monoclinic HfO2 (P21/c), Pd on Hf's site, charge -1, spin 1/2, about C1 symmetry by r2SCAN on HSE06 geometries → integrated spin density summed over all Hf sites 0.03 electrons, integrated spin density summed over all O sites 0.33 electrons, integrated spin density summed over all Pd sites 0.65 electrons
bare ruthenium (0001) substrate, band of the symmetric C-H stretch of CH3 bonded to N (3 modes per cell) at the reacting site after the step Ta(NMe2)5 → Ta(NMe2)4* + NMe2*, 1.0 nm² supercell by GGA-PBEsol (remark: not checked against measurements; another conformer than in r2SCAN+rVV10; the product may have lower forms) → infrared band strength per cell for out-of-plane polarisation 140 km/mol
(110)-cut slab of alpha-PbO₂-type TiO₂ (Pbcn) with 4 cationic layers and vacuum on both sides, indexed with a = 4.5 Å, b = 5.5 Å, c = 4.9 Å, coverage of 2 HF per 35 Å² on each surface by r2SCAN+rVV10 (remark: not checked against measurements) → surface stress f along the 4.88 Å cell axis (f > 0 for tension) -0.19 N/m, transverse surface stress (90° to the 4.88 Å cell axis, tensile > 0) -0.17 N/m, magnitude of the surface shear stress along the 4.88 Å cell edge 0.00 N/m
Ge-Ge bond oxidation by aqueous H₂SO₅ in wet etching of germanium (modeled as a GeH₂(OH)-GeH₃ cluster), nonconcerted oxidation, 3 additional explicit H₂O, 1 M preformed etchant complex by PBE0-D3(BJ)/SMD//B3LYP-D4 (remark: this method missed its lab check) → G_rel of the product complex (25 °C, reference: infinitely separated reactants) -371.8 kJ mol⁻¹
wurtzite zinc oxide (P6₃mc), silver-on-zinc substitution complexed with a sodium-on-zinc substitution, q = 0, S = 1, approx. Cs point group by r2SCAN on HSE06 geometries → integrated spin density summed over all Ag sites 0.54 electrons, integrated spin density summed over all Na sites 0.00 electrons, integrated spin density summed over all O sites 1.33 electrons, integrated spin density summed over all Zn sites 0.14 electrons
RhSi (Pnma), Cr migration by the vacancy mechanism, on Rh's site, paired with a vacancy of Rh, axes b < a < c by PBEsol on r2SCAN geometries (remark: not checked against measurements) → binding energy of the solute–vacancy pair (positive values mean binding) 0.13 eV
titanium diboride (TiB₂) (P6/mmm), iron-on-titanium substitution by RPBE on r2SCAN geometries (remark: not checked against measurements; may not be converged with the cell's size) → Fe impurity formation energy, referenced to bulk Fe and bulk Ti 3.50 eV
polar orthorhombic (Pca21) Hf0.5Zr0.5O2 with Sr on 6.25% of the cation sites and compensating vacancies on 3.12% of the O sites, (001) film at +2% biaxial strain, one quasi-random Hf15Zr15Sr2O62 cell, uniform polarization reversal through the tetragonal structure by r2SCAN+rVV10 (remark: not checked against measurements; the tetragonal structure is distorted; the reversed state isn't stable) → barrier to reach the tetragonal phase 23.2 meV per formula unit
the reaction H2O2* → OOH* + H* on Ir(111) precovered with 2.5 Me-amd per nm², 1.61 nm² cell, Me-amd: N,N'-dimethylacetamidinate by optB88-vdW//rev-vdW-DF2 (remark: the same calculation in rev-vdW-DF2 missed its lab check on clean surfaces' barriers) → barrier height from the adsorbed reactant to the transition state 0.48 eV
elementary step SiH₃N(CH₃)₂* → N(CH₃)₂* + SiH₃* on the Si-terminated tetragonal MoSi₂(112) slab bearing 1.8 C₆H₆ species per nm², 1.65 nm² surface supercell by rev-vdW-DF2 (remark: the barrier may be too high, as the path starts above the reactants' lowest state; the surface itself rearranges) → N-Si bond length in the transition state (breaking bond) 2.35 angstrom, rigid-slab imaginary frequency at the first-order saddle point, given as a positive number 187 cm-1, transition-state net Bader charge of the adsorbate -0.49 e, ΔZPE‡ (forward) -0.08 eV
diamond cubic Si (Fd-3m), W on Si's site, charge -1, spin 1/2, about D2d symmetry, nucleus: Si with 4 Si at 2.35 to 2.36 Å, 4.52 Å from the atom with the most spin, mean of 8 alike by r2SCAN on HSE06 geometries → N↑ − N↓ in the atom's Voronoi cell 0.000 electrons
monoclinic zirconia, lanthanum-on-zirconium substitution complexed with the oxygen vacancy, S = 1/2 center of charge -2 and roughly C1 symmetry, on the O site coordinated by 3 Zr at 2.09 Å on average by HSE → integrated spin density summed over all La sites 0.02 electrons, integrated spin density summed over all O sites 0.31 electrons, integrated spin density summed over all Zr sites 0.68 electrons